Simulation summary

1. iron hafnium oxide (FeHfO3) [Cmcm]: r2SCAN enthalpy of formation -2.73 eV atom⁻¹
2. strontium chromium oxide (Sr3CrO5) [I4cm]: r²SCAN+U enthalpy of formation -2.83 eV atom⁻¹
3. cesium rubidium potassium phosphide (CsRbK4P2) [R-3m]: r²SCAN+rVV10 enthalpy of formation -0.35 eV atom⁻¹
4. Ba2Mg4PtHg3 intermetallic [P4mm]: r2SCAN enthalpy of formation -0.46 eV atom⁻¹
5. potassium platinum tantalum telluride (KPtTaTe3) [P21/m]: r2SCAN enthalpy of formation -0.65 eV atom⁻¹
6. calcium lead fluoride (CaPbF6) [Fm-3m]: r2SCAN enthalpy of formation -2.90 eV atom⁻¹
7. CsScMo2O8 [P-3m1]: r²SCAN+U enthalpy of formation -2.50 eV atom⁻¹
8. silver indium telluride (AgInTe2) [P-4m2]: HSE06 enthalpy of formation -0.41 eV atom⁻¹ [observed: AgInTe2 (I-42d): formation enthalpy -123 kJ/mol, or -0.3187 eV/atom]
9. potassium osmium oxide (KOs2O6) [Fm-3m]: PBE enthalpy of formation -1.13 eV atom⁻¹
10. lithium iron zirconium nitride (Li3FeZrN3) [R3m]: r2SCAN enthalpy of formation -0.86 eV atom⁻¹
11. Ta3Ni3BP2 [P-62m]: PBE enthalpy of formation -0.58 eV atom⁻¹
12. silver palladium oxide (Ag2PdO2) [Immm]: HSE06 enthalpy of formation -0.21 eV atom⁻¹
13. UTa2N2 [R-3m]: r2SCAN enthalpy of formation -1.23 eV atom⁻¹
14. manganese cobalt arsenide (Mn2CoAs2) [P21/m]: r2SCAN enthalpy of formation -0.29 eV atom⁻¹
15. AcAuSn [F-43m]: r2SCAN enthalpy of formation -0.88 eV atom⁻¹
16. TiNiZn intermetallic [P63/mmc]: r2SCAN enthalpy of formation -0.32 eV atom⁻¹
17. ZnTaO3F [Amm2]: r2SCAN enthalpy of formation -2.72 eV atom⁻¹
18. paraelectric hexagonal YMnO3: r2SCAN enthalpy of formation -3.01 eV atom⁻¹
19. NiO [Fm-3m]: r²SCAN+rVV10 enthalpy of formation -1.21 eV atom⁻¹ [observed: formation enthalpy -244 kJ/mol (298 K)]
20. barium aluminum germanide (BaAl2Ge2) [I4/mmm]: r2SCAN enthalpy of formation -0.48 eV atom⁻¹
21. Sc3Rh2Sn3 intermetallic [P63/mcm], without spin polarization: r2SCAN enthalpy of formation -0.61 eV atom⁻¹
22. layered perovskite K2ZnF4: r2SCAN enthalpy of formation -2.87 eV atom⁻¹
23. RbBiMgPdO6 [P312]: r2SCAN enthalpy of formation -1.40 eV atom⁻¹
24. niobium manganese iron boride (Nb3Mn10Fe2B4) [Immm]: r2SCAN enthalpy of formation -0.28 eV atom⁻¹